Calculated properties

Calculations on the hexagonal Ga4GeC4(20-21) surface (space group P63mc, #186) with DFT-r2SCAN (remark: may be polar) yield a surface energy of 1.63 J/m2.

With DFT-r2SCAN, we obtain for orthorhombic CsAu3Ga2 (space group Pnma, #62) a crystallographic density Dx of 10.42 g/cm³, an E_compound − E_competing phases of -16 meV atom⁻¹, a cohesive energy per atom of 3.12 eV atom⁻¹ and a N(EF) of 0.32 per eV per atom.

Calculations on tetragonal Ca2Zr2O5Cl2 (space group I4/mmm, #139) with r2SCAN+rVV10 yield a magnetization M of 0.00 μ_B/atom.

Calculations on monoclinic Cu2NiSiO5 (space group C2/m, #12) with r2SCAN+U yield a highest magnetic moment on any atom of 1.71 Bohr magnetons, a Js of 0.00 T and a min(E_non-FM) − EFM of -9 meV per magnetic atom.